DFT results

| crystal | symmetry | functional | remark | result |
|---|---|---|---|---|
| GaBr2I | P63/mmc | DFT (PBEsol) | - | harmonic mean of the directional hole effective masses 1.031 mₑ; elastic constant C11 10.16 GPa; elastic constant C12 7.93 GPa; elastic constant C13 19.03 GPa; elastic constant C33 51.47 GPa |
| NbZrGe | P4/nmm | vdW-DF2 | - | calculated band gap Eg 0.00 eV |
| NbPdGe | I4/mmm | r2SCAN meta-GGA | - | (ρλ)_c 24.98 10⁻¹⁶ Ω m² |
| AlTlPAs | Cm | DFT-LDA | doubtful: the gap is so narrow that the bands may be inverted | harmonic mean of the directional hole effective masses 0.067 mₑ |